First-principles data

- bare Re(0001), ordered monolayer of the phosphonic acid C6H7O3P (R-PO(OH)2 → RPO3H* + ½ H2, R = phenyl), 3.81 molecules per nm², 2 per cell: BEEF-vdW on rev-vdW-DF2 geometries (remark: this kind of calculation missed its lab check; such changes were mostly too negative) WF shift vs. uncoated substrate -2.49 eV
- bare AlN(10-10), ordered monolayer of the phosphonic acid C6H7O3P (R-PO(OH)2 → RPO3H* + H*, R = phenyl, H* on a surface anion), 3.24 molecules per nm², 1 per cell: BEEF-vdW on rev-vdW-DF2 geometries (remark: this kind of calculation missed its lab check; such changes were mostly too negative; protons moved, so the layer isn't quite the equation's product) ΔWF upon coating (vacuum-level offset, band bending not included) 0.88 eV
- adsorbate-free monoclinic ZrO$_{2}$(-111) surface, ordered monolayer of the carboxylic acid C12H24O2 (R-COOH → RCOO* + H*, R = undecyl, H* on a surface anion), 4.51 × 10¹⁴ molecules/cm², 2 per cell: rev-vdW-DF2 (remark: this kind of calculation missed its lab check; such changes were mostly too negative) ΔWF upon coating (vacuum-level offset, band bending not included) -1.25 eV
- bare tetragonal SrTiO3(001), TiO2-ended, ordered monolayer of the sulfonic acid C6H6O3S (R-SO3H → RSO3* + H*, R = phenyl, H* on a surface anion), 4.95 × 10¹⁴ molecules/cm², 3 per cell: rev-vdW-DF2 (remark: this kind of calculation missed its lab check; such changes were mostly too negative) ΔWF upon coating (vacuum-level offset, band bending not included) -0.92 eV
- (100) face of bare copper, ordered monolayer of the phosphonic acid C12H24F3O3P (R-PO(OH)2 → RPO3H* + ½ H2, R = 12,12,12-trifluorododecyl), 4.51 × 10¹⁴ molecules/cm², 2 per cell: r²SCAN+rVV10 on rev-vdW-DF2 geometries (remark: this kind of calculation missed its lab check; such changes were mostly too negative) WF shift vs. uncoated substrate 0.67 eV
- clean β-Ga$_{2}$O$_{3}$(010), ordered monolayer of the thiol C4H10S (R-SH → RS* + H*, R = butyl, H* on a surface anion), 4.37 × 10¹⁴ molecules/cm², 3 per cell: rev-vdW-DF2 (remark: this kind of calculation missed its lab check; such changes were mostly too negative) ΔWF upon coating (vacuum-level offset, band bending not included) -1.48 eV
- bare θ-TaN(0001), ending in Ta, ordered monolayer of the thiol C8H18S (R-SH → RS* + ½ H2, R = octyl), 4.48 × 10¹⁴ molecules/cm², 1 per cell: r²SCAN+rVV10 on rev-vdW-DF2 geometries (remark: this kind of calculation missed its lab check; such changes were mostly too negative) WF shift vs. uncoated substrate -2.09 eV
- (0001) face of bare cobalt, ordered monolayer of the phosphonic acid C11H26NO3P (R-PO(OH)2 → RPO3H* + ½ H2, R = 11-aminoundecyl), 3.81 × 10¹⁴ molecules/cm², 1 per cell: r²SCAN+rVV10 on rev-vdW-DF2 geometries (remark: this kind of calculation missed its lab check; such changes were mostly too negative) WF shift vs. uncoated substrate -2.55 eV
- bare GaN(10-10), ordered monolayer of the thiol C6H5F9S (R-SH → RS* + H*, R = 1H,1H,2H,2H-perfluorohexyl, H* on a surface anion), 2.03 molecules per nm², 1 per cell: BEEF-vdW on rev-vdW-DF2 geometries (remark: this kind of calculation missed its lab check; such changes were mostly too negative) ΔWF upon coating (vacuum-level offset, band bending not included) 0.70 eV
- bare Ag(111), ordered monolayer of the phosphonic acid C11H25O3P (R-PO(OH)2 → RPO3H* + ½ H2, R = undecyl), 3.47 molecules per nm², 1 per cell: rev-vdW-DF2 (remark: this kind of calculation missed its lab check; such changes were mostly too negative) WF shift vs. uncoated substrate -0.52 eV
- clean wurtzite ZnO(10-10), ordered monolayer of the carboxylic acid C7HF5O2 (R-COOH → RCOO* + H*, R = pentafluorophenyl, H* on a surface anion), 3.98 × 10¹⁴ molecules/cm², 2 per cell: r²SCAN+rVV10 on rev-vdW-DF2 geometries (remark: this kind of calculation missed its lab check; such changes were mostly too negative) ΔWF upon coating (vacuum-level offset, band bending not included) 0.80 eV
- bare rutile SnO2(110), ordered monolayer of the phosphonic acid C12H24F3O3P (R-PO(OH)2 → RPO3H* + H*, R = 12,12,12-trifluorododecyl, H* on a surface anion), 4.66 molecules per nm², 2 per cell: r²SCAN+rVV10 on rev-vdW-DF2 geometries (remark: this kind of calculation missed its lab check; sensitive to the slab's thickness; such changes were mostly too negative; not every molecule is bonded to the surface) ΔWF upon coating (vacuum-level offset, band bending not included) -0.27 eV
- (111) face of bare rhodium, ordered monolayer of the carboxylic acid C12H24O3 (R-COOH → RCOO* + ½ H2, R = 11-hydroxyundecyl), 4.02 × 10¹⁴ molecules/cm², 1 per cell: r²SCAN+rVV10 on rev-vdW-DF2 geometries (remark: this kind of calculation missed its lab check; such changes were mostly too negative) WF shift vs. uncoated substrate -1.88 eV
- (111) face of bare platinum, ordered monolayer of the alkyne C14H26 (R-C≡CH → RCC* + ½ H2, R = dodecyl), 4.28 × 10¹⁴ molecules/cm², 2 per cell: optB88-vdW on rev-vdW-DF2 geometries (remark: this kind of calculation missed its lab check; such changes were mostly too negative; noisy by about 0.05 eV) WF shift vs. uncoated substrate -2.45 eV
- clean alpha-Al$_{2}$O$_{3}$ (1-102), ordered monolayer of the amine C18H39N (R-NH2 → RNH2*, R = octadecyl), 4.11 × 10¹⁴ molecules/cm², 1 per cell: optB88-vdW on rev-vdW-DF2 geometries (remark: this kind of calculation missed its lab check; such changes were mostly too negative) ΔWF upon coating (vacuum-level offset, band bending not included) -2.18 eV
- (110) face of bare tungsten, ordered monolayer of the phosphonic acid C11H26NO3P (R-PO(OH)2 → RPO3H* + ½ H2, R = 11-aminoundecyl), 4.72 × 10¹⁴ molecules/cm², 1 per cell: rev-vdW-DF2 (remark: this kind of calculation missed its lab check; such changes were mostly too negative; its size may be too small, as electrons may leak into the layer) WF shift vs. uncoated substrate -3.45 eV
- clean TiN(100), ordered monolayer of the phosphonic acid C6H2F5O3P (R-PO(OH)2 → RPO3H* + ½ H2, R = pentafluorophenyl), 3.74 × 10¹⁴ molecules/cm², 2 per cell: rev-vdW-DF2 (remark: this kind of calculation missed its lab check; such changes were mostly too negative) WF shift vs. uncoated substrate 1.73 eV
- H–Ge(111) (one H on each surface Ge), ordered monolayer of the alkene C12H7F17 (Ge-H* + R-CH=CH2 → Ge-CH2CH2R*, R = 1H,1H,2H,2H-perfluorodecyl), 2.41 × 10¹⁴ molecules/cm², 1 per cell: r²SCAN+rVV10 on rev-vdW-DF2 geometries (remark: this kind of calculation missed its lab check; such changes were mostly too negative) ΔWF upon coating (vacuum-level offset, band bending not included) -0.04 eV
- adsorbate-free monoclinic HfO$_{2}$(001) surface, ordered monolayer of the carboxylic acid C13H10O2 (R-COOH → RCOO* + H*, R = biphenyl-4-yl, H* on a surface anion), 2.53 × 10¹⁴ molecules/cm², 2 per cell: BEEF-vdW on rev-vdW-DF2 geometries (remark: this kind of calculation missed its lab check; such changes were mostly too negative; the surface may rebuild to a lower form; includes a rearrangement of the surface) ΔWF upon coating (vacuum-level offset, band bending not included) -1.81 eV
- bare Ta(110), ordered monolayer of the thiol C6HF5S (R-SH → RS* + ½ H2, R = pentafluorophenyl), 4.35 molecules per nm², 2 per cell: r²SCAN+rVV10 on rev-vdW-DF2 geometries (remark: this kind of calculation missed its lab check; such changes were mostly too negative) WF shift vs. uncoated substrate -0.44 eV
- bare RuAl(110), ordered monolayer of the thiol C12H26S (R-SH → RS* + ½ H2, R = dodecyl), 5.32 molecules per nm², 2 per cell: optB88-vdW on rev-vdW-DF2 geometries (remark: this kind of calculation missed its lab check; r2SCAN+rVV10's magnetism here may be an artefact; such changes were mostly too negative; noisy by about 0.05 eV) WF shift vs. uncoated substrate -1.39 eV
- bare rutile TiO$_{2}$(110), ordered monolayer of the thiol C11H22S (R-SH → RS* + H*, R = undec-10-enyl, H* on a surface anion), 2.61 × 10¹⁴ molecules/cm², 1 per cell: BEEF-vdW on rev-vdW-DF2 geometries (remark: this kind of calculation missed its lab check; sensitive to the slab's thickness; such changes were mostly too negative; protons moved, so the layer isn't quite the equation's product) ΔWF upon coating (vacuum-level offset, band bending not included) -1.18 eV
- (111) face of bare aluminum, ordered monolayer of the thiol C6H5F9S (R-SH → RS* + ½ H2, R = 1H,1H,2H,2H-perfluorohexyl), 2.42 × 10¹⁴ molecules/cm², 1 per cell: r²SCAN+rVV10 on rev-vdW-DF2 geometries (remark: this kind of calculation missed its lab check; such changes were mostly too negative; a thicker slab binds a little more weakly) WF shift vs. uncoated substrate -0.63 eV
- bare Au(111), ordered monolayer of the sulfonic acid C6H6O3S (R-SO3H → RSO3* + ½ H2, R = phenyl), 4.58 molecules per nm², 2 per cell: optB88-vdW on rev-vdW-DF2 geometries (remark: this kind of calculation missed its lab check; such changes were mostly too negative; noisy by about 0.05 eV; without the herringbone reconstruction) WF shift vs. uncoated substrate -1.60 eV
- 4H-SiC(0001) surface with 1 ML OH (one per outermost Si atom), ordered monolayer of the aminosilane C10H12F5NSi (O-H* + R-SiMe2(NMe2) → O-SiMe2R* + HNMe2, R = pentafluorophenyl), 3.05 × 10¹⁴ molecules/cm², 2 per cell: optB88-vdW on rev-vdW-DF2 geometries (remark: this kind of calculation missed its lab check; on the hexagonally stacked one of this polytype's two terraces; such changes were mostly too negative; the uncoated slab has two close forms, which differ in work function) ΔWF upon coating (vacuum-level offset, band bending not included) 1.04 eV
- (111) face of bare iridium, ordered monolayer of the carboxylic acid C11H5F17O2 (R-COOH → RCOO* + ½ H2, R = 1H,1H,2H,2H-perfluorodecyl), 3.14 × 10¹⁴ molecules/cm², 2 per cell: rev-vdW-DF2 (remark: this kind of calculation missed its lab check; such changes were mostly too negative) WF shift vs. uncoated substrate 0.03 eV
- clean RuO$_{2}$(110), ordered monolayer of the phosphonic acid C6H7O3P (R-PO(OH)2 → RPO3H* + H*, R = phenyl, H* on a surface anion), 3.4 × 10¹⁴ molecules/cm², 2 per cell: r²SCAN+rVV10 on rev-vdW-DF2 geometries (remark: this kind of calculation missed its lab check; r2SCAN+rVV10's magnetism here may be an artefact; such changes were mostly too negative; without spin, though the layer may be magnetic) WF shift vs. uncoated substrate -0.61 eV
- clean ZrN(100), ordered monolayer of the carboxylic acid C9H18O2 (R-COOH → RCOO* + ½ H2, R = octyl), 4.77 × 10¹⁴ molecules/cm², 1 per cell: BEEF-vdW on rev-vdW-DF2 geometries (remark: this kind of calculation missed its lab check; such changes were mostly too negative) WF shift vs. uncoated substrate 0.26 eV
- bare rutile GeO2(110), ordered monolayer of the amine C8H19N (R-NH2 → RNH2*, R = octyl), 4.2 molecules per nm², 3 per cell: optB88-vdW on rev-vdW-DF2 geometries (remark: this kind of calculation missed its lab check; sensitive to the slab's thickness; such changes were mostly too negative; not every molecule is bonded to the surface) ΔWF upon coating (vacuum-level offset, band bending not included) -2.83 eV
- (0001) face of bare ruthenium, ordered monolayer of the carboxylic acid C7HF5O2 (R-COOH → RCOO* + ½ H2, R = pentafluorophenyl), 2.65 × 10¹⁴ molecules/cm², 1 per cell: rev-vdW-DF2 (remark: this kind of calculation missed its lab check; such changes were mostly too negative) WF shift vs. uncoated substrate -0.11 eV
- bare WC(0001), ending in W, ordered monolayer of the carboxylic acid C7H6O2 (R-COOH → RCOO* + ½ H2, R = phenyl), 4.55 × 10¹⁴ molecules/cm², 2 per cell: r²SCAN+rVV10 on rev-vdW-DF2 geometries (remark: this kind of calculation missed its lab check; such changes were mostly too negative) WF shift vs. uncoated substrate -2.07 eV
- clean MgO(100), ordered monolayer of the phosphonic acid C4H11O3P (R-PO(OH)2 → RPO3H* + H*, R = butyl, H* on a surface anion), 4.55 × 10¹⁴ molecules/cm², 2 per cell: rev-vdW-DF2 (remark: this kind of calculation missed its lab check; such changes were mostly too negative; protons moved, so the layer isn't quite the equation's product; the molecules pull a cation off the surface, and may etch it) ΔWF upon coating (vacuum-level offset, band bending not included) -0.68 eV